Computed values

fragmentation pathway [OsOF3]⁺ → OsF3 + [O]⁺ (gas phase); ωB97M-V//ωB97X-D3(BJ) (remark: not checked against measurements); dissociation energy (T = 0 K): 8.24 eV
low-density amorphous InGaZnO4 (5.24 g/cm³), Ga atom (bonded to 4 O; 3.75 Å from the defect) at an O vacancy holding two H (charge 0; as two H on metals; the missing O was bonded to 2 Ga and 1 Zn; nearest metals Ga at 1.9 Å, Zn at 2.1 Å, Ga at 2.2 Å, In at 3.4 Å and Ga at 3.7 Å); DFT (r2SCAN) (remark: such values missed their lab check; a learned potential made the glass); ⁷¹Ga C_Q: -15.8 MHz; η_Q: 0.15
a-SiO2 with 4.1 OH/nm², reaction O-H* + O-Hf(OH)3* → (O)2Hf(OH)2* + H2O (condensation; following O-H* + HfCl4 → O-HfCl3* + HCl and then O-HfCl3* + H2O → O-HfCl2(OH)* + HCl and then O-HfCl2(OH)* + H2O → O-HfCl(OH)2* + HCl and then O-HfCl(OH)2* + H2O → O-Hf(OH)3* + HCl; the grafted Hf is bonded to one O and one OH of the surface), 1.45 nm² simulation cell; RPBE//r2SCAN+rVV10 (remark: not checked against measurements; may be largely strain; one patch of a glass that a learned potential made); forward activation energy: 0.76 eV; activation energy of the reverse reaction starting from the adsorbed products: 0.41 eV; overall barrier height, largest energy difference between any state and a later, higher one, counting desorption: 0.76 eV
ferroelectric orthorhombic HfO2, Si_Hf–Mg_Hf, most stable geometry for each charge state; DFT (r2SCAN) (remark: not checked against measurements); lowest eigenvalue of the elastic dipole tensor in charge state -2, with the Fermi level at the VBM (positive for lattice expansion): -10.2 eV; elastic dipole P_mid (intermediate eigenvalue, positive for outward expansion of the crystal), charge -2, E_F = VBM: -4.5 eV; P_max(q = -2, E_F = E_VBM), largest eigenvalue of the elastic dipole tensor (positive = expansion): 6.0 eV